First-principles data

GGA-PBE predicts that Zr3Si3N8 (Imm2) has a me* of 0.52 m_e.

r²SCAN predicts that In2GaAl2As5 (R3m) has a heat of formation of -0.47 eV per atom.